DFT results

formula & space group & case & experimental value & method & remark & result \\
\hline
cubic intermetallic Ni$_{2}$ZnCu & Fm$\bar{3}$m & - & - & DFT (PBEsol) & - & formation energy -0.13 eV/atom \\
(010)-oriented monoclinic GeNi$_{3}$PdSi surface & P2$_{1}$/m & 7.5 Å thick & - & DFT (PBE) & - & mean distance to the nearest neighbour 2.357 Å; distance between the film's outermost nuclei 6.041 Å; shortest distance between two atoms 2.236 Å \\
(010)-oriented monoclinic ordered Ta$_{0.5}$Nb$_{0.5}$P$_{2}$ surface & Cm & 6.6 Å thick & - & DFT (PBE) & - & surface energy 1.84 J/m2 \\
trigonal intermetallic Pt$_{9}$Ga$_{2}$Sn & P$\bar{3}$m1 & - & - & revPBE & doubtful: it includes the strain energy of another functional's geometry & energy of mixing from Pt3Ga and Pt3Sn in the Pm-3m structure -0.784 meV/atom \\
TaWS$_{4}$ (tantalum tungsten sulfide) & - & atomically thin sheet & - & MS2 & - & density of states within about 0.4 eV of the Fermi level 0.418 states/eV per atom \\
cubic intermetallic Mo$_{12}$CoPtAl$_{2}$ & Fm$\bar{3}$ & - & - & MACE-MPA-0 (machine-learned potential) & - & shear modulus (Hill average) 91.27 GPa; Young's modulus (Hill average) 244.1 GPa; highest zone-centre vibration of the computed cell 309.9 cm⁻¹; energy of mixing from Mo6PtAl and Mo6CoAl in the Pm-3 structure 4.191 meV/atom \\
InAl2P3 & P3m1 & Zn substituting for Al (site 1 of 2), 1 in 8 & - & DFT (r2SCAN) & - & lattice constant a 3.950 Å; lattice constant c 9.784 Å; mean distance from the doped site to its 4 nearest neighbours 2.383 Å; change in volume per atom -0.399 % \\
rhombohedral MnBi$_{2}$Te$_{4}$ (manganese bismuth telluride) & R$\bar{3}$m & atomically thin sheet, 2L & - & PBE+D3(BJ) & - & largest spin moment on one atom 4.171 μB \\
trigonal BrPZn$_{2}$ & P3m1 & - & - & PBEsol+D3(BJ) & - & volume 22.5 Å³/atom \\
rhombohedral S$_{5}$SeSn$_{3}$ & R3 & - & - & PBE+D3(BJ) & - & lattice constant a 6.393 Å; lattice constant c 17.51 Å; density 4.785 g/cm³; mean distance to the nearest neighbour 2.592 Å; mean spacing of the layers 5.837 Å \\
trigonal Hg$_{3}$MgO$_{3}$S & P3m1 & - & - & MACE-MPA-0 (machine-learned potential) & - & volume 19.5 Å³/atom \\
(10$\bar{1}$0)-oriented layered hexagonal aluminum nitride surface & P6$_{3}$/mmc & 8.6 Å thick & AlN (wurtzite, P63mc): electron affinity 1.9 eV (298 K) & PBE0@PBE & - & electron affinity 2.18 eV \\
GeSiO4 & P21212 & (010) surface, 9.4 Å film & - & hybrid DFT (HSE06) & - & electron affinity 3.82 eV \\
orthorhombic intermetallic Ta$_{2}$NbWAl$_{12}$ & Pmmm & - & - & DFT (PBE) & - & density of states within about 0.4 eV of the Fermi level 0.240 states/eV per atom \\
MnRh & Pm-3m & (110) surface, 12.7 Å film & - & DFT (PBE) & - & density of states within about 0.2 eV of the Fermi level 0.946 states/eV per atom; spin polarisation near the Fermi level 49.42 %; largest spin moment on one atom 3.763 μB \\
(11$\bar{2}$0)-oriented hexagonal CN$_{2}$NbW$_{2}$ surface & P$\bar{6}$m2 & 5.8 Å thick & - & DFT-LDA & - & density of states within about 0.2 eV of the Fermi level 0.492 states/eV per atom \\